First-principles data

When NbZrPb2O6 (space group P4/mmm, tetragonal) (-2.25% [001] uniaxial strain) is calculated with DFT (PBE), the cell parameter a is 4.162 Å, the length of lattice vector c is 8.092 Å, the crystallographic density Dx is 8.227 g/cm^3, the ⟨dNN⟩ is 2.210 Å, the d_min(Pb–first shell) is 2.899 Å and the d_max from Pb to its first coordination shell is 2.944 Å.

When W4S3Se2Te3 (space group Pm, monoclinic) ((001) biaxial strain, ε = +1.5%) is calculated with r2SCAN+rVV10, the cell parameter a is 6.065 Å, the length of lattice vector b is 3.357 Å, the length of lattice vector c is 13.82 Å, the crystallographic density Dx is 8.098 g/cm^3, the ⟨dNN⟩ is 2.547 Å and the d_min(Se–first shell) is 2.509 Å.